## GaZnIrTi(110) slab in #216, thickness t = 12.9 Å
r2SCAN+SOC results
remark: doubtful: it includes the strain energy of another functional's geometry
surface energy: 1.63 J/m²

## MgZr3Rh4 in R-3m
DFT-PBEsol results
density of states within about 0.2 eV of the Fermi level: 0.851 states/eV per atom
elastic constant C11: 217.1 GPa
elastic constant C12: 144.0 GPa
elastic constant C13: 117.2 GPa
elastic constant C33: 251.9 GPa
elastic constant C44: 8.87 GPa

## Ni2GdO4 in #88, neutral Ni-on-Gd antisite defect (NiGd), 28-atom simulation cell, with respect to the elemental phases
DFT-PBEsol results
formation energy: 8.65 eV

## La2Mg2Sb2N in #139
DFT-r2SCAN results
volume: 24.2 Å³ per atom

## BiHg4S2Cl5 in #4, Cd substituting for Hg (CdHg) (site 2 of 4), 1-in-8 replacement
DFT-r2SCAN results
lattice constant a: 8.096 Å
lattice constant b: 10.67 Å
lattice constant c: 8.852 Å
mean distance from the doped site to its 2 nearest neighbours: 2.515 Å
change in volume per atom: 0.014 %

## LiCN4H2O, two-dimensional (2D) nanosheet
DFT-HSE06 results
lattice constant a: 3.505 Å
lattice constant b: 7.281 Å
height between the outermost atoms: 6.888 Å

## AlMn in #221, Hf substituting for Mn (HfMn), 1-in-16 replacement
PBEsol+DMFT results
largest lasting moment of a d shell in the paramagnet: 2.687 μB
largest instantaneous moment of a d shell: 3.037 μB

## V2Hf3Se9Te in #156, neutral Te-on-vanadium antisite defect (Te_V) (next to 3 Se and 3 Te), 45-atom simulation cell, with respect to the elemental phases
rVV10 results
formation energy: 2.24 eV

## Ni2YSiP in #107, neutral Si-site vacancy (VSi), 25-atom simulation cell, with respect to the elemental phases
DFT-r2SCAN results
formation energy: 2.62 eV

## ordered Hf0.5Ti3.5Mo3 in #6
DFT-r2SCAN results
computed band gap: 0.00 eV

## SrLi2Se2 in #164, neutral Sr self-interstitial (Sr_i), 30 atoms per supercell
DFT-HSE06 results
remark: doubtful
net spin moment of the cell: 0.500 μB
largest spin moment on one atom: 0.012 μB

## ordered ZnCl1.5Br0.5 in #25, S substituting for Cl (SCl) (site 3 of 3), 1-in-12 replacement
r2SCANh results
computed widest gap near the Fermi level: 2.421 eV
computed gap between filled and empty levels: 1.905 eV
net spin moment of the cell: 1 μB
largest spin moment on one atom: 0.635 μB

## InGaN2 in Cc, neutral In vacancy (site 1 of 2), 32-atom cell
DFT-r2SCAN results
mean outward shift of the defect site's first shell of neighbours: 0.160 Å
largest shift of a host atom: 0.241 Å

## Pd2Ti3 in #123
DFT-PBEsol results
formation energy: -0.46 eV per atom

## Tl3OAt in #194
r2SCAN+D4 results
volume: 30.0 Å³ per atom

## AgPdZr4(110) slab in #123, thickness t = 9.3 Å
DFT-HSE06 results
work function: 3.57 eV

## MoWTa2O11 in #160, Zr substituting for Ta (ZrTa) (site 2 of 2), 1-in-4 replacement
mBEEF results
net spin moment of the cell: 1 μB
largest spin moment on one atom: 0.257 μB

## PuLa2B6C3 in #166
DFT-PBEsol results
remark: not the ground state
computed band gap: 0.00 eV

## MoTa3As3P in #8
mBEEF results
density of states within about 0.2 eV of the Fermi level: 0.378 states/eV per atom

## MnVS4 in #2
DFT-HSE06 results
magnetic moment: 0.67 μB per atom

## PbZr2O2 in #139
HSEsol results
density of states within about 0.4 eV of the Fermi level: 0.355 states/eV per atom
elastic constant C11: 177.7 GPa
elastic constant C12: 195.3 GPa
elastic constant C13: 85.41 GPa
elastic constant C33: 234.4 GPa
elastic constant C44: 65.53 GPa

## B3NPAs in Cm, (010) surface, 8.9 Å film
r2SCAN+D4 results
ionization energy: 5.62 eV

## InSb3S2Te4 in #1
vdW-DF results
remark: doubtful
hole mass (harmonic mean over directions): 0.292 m_e

## KCaSbI6 in P312
DFT-HSE06 results
computed band gap: 3.25 eV